Compound & Space group & Case & Theory & ε$_∞$ (scissor-corrected to the HSE06 gap) & Static dielectric constant with the band gap corrected to the HSE06 value \\
\hline
Se$_2$W & No. 187 & carriers: electrons & PBEsol, with the gap widened to HSE06's & 11.1 & 11.3 \\